{"formula": "RbRhO₂", "sg": "R3̄m", "xc": "SevenNet-0 (machine-learned potential)", "K0 [GPa]": 96}
{"formula": "CsPSSe2", "sg": "Immm", "xc": "B3PW91", "computed bandgap [eV]": 2.9}